DFT results

crystal & case & method & remark & average electrostatic potential at the top-layer atoms relative to the bottom-layer atoms [mV] \\
\hline
a bilayer of GaSe-type GaInS2 (S-In-Ga-S from the bottom) on GaSe-type GaInS2 (S-Ga-In-S from the bottom) in AbbA BccB stacking & sites lettered from the bottom, anions in capitals & HSE06 on r2SCAN+rVV10 geometries & not checked against measurements & 3.5 \\
a parallel bilayer of GaSe in AbbA BccB stacking & at +4% biaxial strain, sites lettered from the bottom, anions in capitals & HSE06 on r2SCAN+rVV10 geometries & not checked against measurements & -7.8 \\
a parallel bilayer of boron phosphide in Ab Bc stacking & sites lettered from the bottom, anions in capitals & rev-vdW-DF2 with spin-orbit coupling & not checked against measurements & 154.1 \\